Calculated properties

Task: estimate the harmonic transition-state theory on rev-vdW-DF2 result for *AlHCl2 → *AlHCl + *Cl over Ru(0001) (remark: this method missed its lab check on barriers; the saddle is mainly another motion than the bond's breaking).
Answer: log10 of the forward rate constant in s⁻¹ (200 °C) 11.5, log10 of the forward rate constant in s⁻¹ (300 °C) 11.7, log10 of the forward rate constant in s⁻¹ (400 °C) 11.8, log10 of the backward rate constant in s⁻¹ (300 °C, per site at unit coverages) 8.5 and log10 of the reaction probability per collision from the gas (300 °C) 0.0

Task: estimate the harmonic transition-state theory on RPBE//rev-vdW-DF2 result for the reaction IrF6* + Si* → IrF5* + SiF* on Ir(111).
Answer: log10 of the forward rate constant in s⁻¹ (200 °C, per site at unit coverages) 4.9, log10 of the forward rate constant in s⁻¹ (300 °C, per site at unit coverages) 6.3, log10 of the forward rate constant in s⁻¹ (400 °C, per site at unit coverages) 7.3 and log10 of the backward rate constant in s⁻¹ (300 °C, per site at unit coverages) -14.5

Task: estimate the harmonic transition-state theory on rev-vdW-DF2 result for the reaction CH2CHCHCH2* → CH2CHCCH2* + H* on Rh(111) (remark: this method missed its lab check on barriers).
Answer: log10 of the forward rate constant in s⁻¹ (200 °C) 9.8, log10 of the forward rate constant in s⁻¹ (300 °C) 10.3, log10 of the forward rate constant in s⁻¹ (400 °C) 10.7, log10 of the backward rate constant in s⁻¹ (300 °C, per site at unit coverages) 8.9 and log10 of the reaction probability per collision from the gas (300 °C) 0.0

Q: What does harmonic transition-state theory on RPBE//rev-vdW-DF2 give for the reaction MoO2(acac)2* + O* → MoO2(acac)* + CH3C(O)2CHC(CH3)O* on Mo(110) (acac: acetylacetonate) (remark: the saddle has no imaginary mode on a rigid slab)?
A: The log10 of the forward rate constant in s⁻¹ (200 °C, per site at unit coverages) is -5.6, the log10 of the forward rate constant in s⁻¹ (300 °C, per site at unit coverages) is -2.4, the log10 of the forward rate constant in s⁻¹ (400 °C, per site at unit coverages) is -0.2 and the log10 of the backward rate constant in s⁻¹ (300 °C, per site at unit coverages) is 7.8.